amorphous InGaZnO4 (cooled at 3 K/ps), Ga atom (bonded to 4 O; 3.09 Å from the defect) at an O vacancy holding one H (charge +1; as H on metal; the missing O was bonded to 3 In and 1 Zn; nearest metals Zn at 2.0 Å, In at 2.0 Å, In at 2.7 Å, In at 3.1 Å and Ga at 3.3 Å); DFT-r2SCAN (remark: such values missed their lab check; a learned potential made the glass); nuclear quadrupole coupling constant C_Q of ⁷¹Ga: 7.4 MHz; EFG tensor asymmetry: 0.88